First-principles data

| Formula | Symmetry | Functional | Result |
|---|---|---|---|
| monoclinic MgCrF4 | C2/c | r2SCAN+U | mean atoms-in-molecules (AIM) basin volume for Mg 4.6 Å3; mean atoms-in-molecules (AIM) basin volume for Cr 11.2 Å3; mean atoms-in-molecules (AIM) basin volume for F 13.8 Å3 |
| hexagonal La10Ga3Sb3 | P-62m | r2SCAN meta-GGA | mean atoms-in-molecules (AIM) basin volume for La 29.0 Å3; mean atoms-in-molecules (AIM) basin volume for Ga 37.4 Å3; mean atoms-in-molecules (AIM) basin volume for Sb 41.0 Å3 |
| orthorhombic ScMg4Zr | Pmmm | r2SCAN meta-GGA | mean atoms-in-molecules (AIM) basin volume for Sc 28.5 Å3; mean atoms-in-molecules (AIM) basin volume for Mg 12.8 Å3; mean atoms-in-molecules (AIM) basin volume for Zr 52.7 Å3 |
| double perovskite Ba2ErSbO6 | - | r2SCAN meta-GGA | mean atoms-in-molecules (AIM) basin volume for Ba 22.5 Å3; mean atoms-in-molecules (AIM) basin volume for Er 12.0 Å3; mean atoms-in-molecules (AIM) basin volume for Sb 8.7 Å3; mean atoms-in-molecules (AIM) basin volume for O 13.7 Å3 |
| orthorhombic CePd2Ga | Pnma | r2SCAN meta-GGA | mean atoms-in-molecules (AIM) basin volume for Ce 20.5 Å3; mean atoms-in-molecules (AIM) basin volume for Pd 20.9 Å3; mean atoms-in-molecules (AIM) basin volume for Ga 15.0 Å3 |
| rhombohedral YScS2 | R3m | r2SCAN meta-GGA | mean atoms-in-molecules (AIM) basin volume for Y 16.9 Å3; mean atoms-in-molecules (AIM) basin volume for Sc 10.8 Å3; mean atoms-in-molecules (AIM) basin volume for S 25.5 Å3 |
| monoclinic Na3Mg2TcO6 | C2/m | r2SCAN meta-GGA | mean atoms-in-molecules (AIM) basin volume for Na 7.6 Å3; mean atoms-in-molecules (AIM) basin volume for Mg 4.6 Å3; mean atoms-in-molecules (AIM) basin volume for Tc 9.8 Å3; mean atoms-in-molecules (AIM) basin volume for O 14.4 Å3 |
| NaAs | P212121 | r2SCAN meta-GGA | mean atoms-in-molecules (AIM) basin volume for Na 10.4 Å3; mean atoms-in-molecules (AIM) basin volume for As 37.8 Å3 |
| orthorhombic Ac2PuO6 | Pnnm | r2SCAN+U | mean atoms-in-molecules (AIM) basin volume for Ac 24.5 Å3; mean atoms-in-molecules (AIM) basin volume for Pu 14.0 Å3; mean atoms-in-molecules (AIM) basin volume for O 18.0 Å3 |
| monoclinic K2CeI2Cl4 | C2/m | r2SCAN+rVV10 | mean atoms-in-molecules (AIM) basin volume for K 22.8 Å3; mean atoms-in-molecules (AIM) basin volume for Ce 18.3 Å3; mean atoms-in-molecules (AIM) basin volume for I 51.6 Å3; mean atoms-in-molecules (AIM) basin volume for Cl 34.9 Å3 |
| trigonal Sc2Cu6Al | P-3m1 | r2SCAN meta-GGA | mean atoms-in-molecules (AIM) basin volume for Sc 11.3 Å3; mean atoms-in-molecules (AIM) basin volume for Cu 16.2 Å3; mean atoms-in-molecules (AIM) basin volume for Al 10.4 Å3 |
| trigonal Cs3SrMg2H9 | P-3m1 | r2SCAN meta-GGA | mean atoms-in-molecules (AIM) basin volume for Cs 33.6 Å3; mean atoms-in-molecules (AIM) basin volume for Sr 19.6 Å3; mean atoms-in-molecules (AIM) basin volume for Mg 6.6 Å3; mean atoms-in-molecules (AIM) basin volume for H 13.8 Å3 |
| monoclinic Sc6CAs2 | P2_1/c | r2SCAN meta-GGA | mean atoms-in-molecules (AIM) basin volume for Sc 15.5 Å3; mean atoms-in-molecules (AIM) basin volume for C 18.6 Å3; mean atoms-in-molecules (AIM) basin volume for As 31.9 Å3 |
| triclinic CsTcH2F8 | P-1 | r2SCAN meta-GGA | mean atoms-in-molecules (AIM) basin volume for Cs 35.1 Å3; mean atoms-in-molecules (AIM) basin volume for Tc 9.3 Å3; mean atoms-in-molecules (AIM) basin volume for H 1.1 Å3; mean atoms-in-molecules (AIM) basin volume for F 16.7 Å3 |
| BaAu4Si2 | Cmmm | r2SCAN meta-GGA | mean atoms-in-molecules (AIM) basin volume for Ba 23.4 Å3; mean atoms-in-molecules (AIM) basin volume for Au 21.9 Å3; mean atoms-in-molecules (AIM) basin volume for Si 16.0 Å3 |
| Ba2AgUO6 | C2/m | r2SCAN meta-GGA | mean atoms-in-molecules (AIM) basin volume for Ag 15.6 Å3; mean atoms-in-molecules (AIM) basin volume for Ba 23.8 Å3; mean atoms-in-molecules (AIM) basin volume for U 13.8 Å3; mean atoms-in-molecules (AIM) basin volume for O 14.2 Å3 |